First-principles data

PET-OMat-S (machine-learned potential) run on V₂Co [No. 140] finished: formation energy = -0.10 eV/atom
DFT (PBEsol) run on ordered Mg₀.₅Hg₀.₅Se [No. 8] finished: formation energy = -0.69 eV/atom
DFT (PBEsol) run on Hf₆Zn₇ [No. 166] finished: formation energy = -0.22 eV/atom
DFT (PBEsol) run on Eu₂CuAu₃Ge₄ [No. 21] finished: formation energy = -0.55 eV/atom
DFT (r2SCAN) run on BaAuSn [P63/mmc] finished: formation energy = -0.77 eV/atom
DFT (r2SCAN) run on Ca5Mg4Al [P4/mmm] finished: formation energy = -0.11 eV/atom
DFT (r2SCAN) run on NbO₂ [No. 2] finished: formation energy = -2.76 eV/atom [experiment: NbO2 (I41/a): formation enthalpy = -796.6 kJ/mol (298 K)]
r²SCAN+rVV10 run on Mg₃YScCo₂ [No. 12] finished: formation energy = -0.05 eV/atom
vdW-DF2 run on Ta₆Ru₅Rh [No. 12] (remark: doubtful: it includes the strain energy of another functional's geometry) finished: formation energy = -0.31 eV/atom
DFT (r2SCAN) run on TiSe2O6 [P21/c] finished: formation energy = -1.67 eV/atom
rev-vdW-DF2 run on ordered Hf₀.₅Ti₀.₅N [No. 194] (remark: doubtful: it includes the strain energy of another functional's geometry) finished: formation energy = -1.92 eV/atom
DFT (r2SCAN) run on ordered CoSe₀.₇₅S₁.₂₅ [No. 146] finished: formation energy = -0.32 eV/atom